Computed values

HISS run on Sc2Ti2Sn2O (I4/mmm), point defect Cl_O, 1 in 5 (remark: doubtful: the cells may differ in a second way, such as a distortion that only some of them made, so their differences needn't come from the stated change) finished: D(E) averaged from about 0.4 eV below to about 0.4 eV above EF = 0.470 states/eV per atom